First-principles data

| Crystal | Case | Method | Remark | Initial-state oxygen 1s core-electron binding energy minus its mean value in the film without defects [eV] | ΔEB(O 1s, initial state) with respect to the same site in the defect-free cell [eV] |
|---|---|---|---|---|---|
| low-density a-InGaZnO4 (ρ = 5.53 g/cm³) | O atom (bonded to 1 In and 2 Zn; 3.51 Å from the defect) at interstitial H (charge -1; as a hydroxyl; nearest metals Zn at 2.3 Å, In at 2.5 Å, In at 2.6 Å, In at 3.0 Å and Ga at 3.5 Å) | r2SCAN | not checked against measurements; a learned potential made the glass; metals trap two of the electrons, and in HSE06 such forms are almost never as stable as charge +1; includes a lasting rearrangement of the glass; without the cell's charged background, about 0.2 eV higher per unit of positive charge; with the core hole its sign may differ | -0.67 | -0.31 |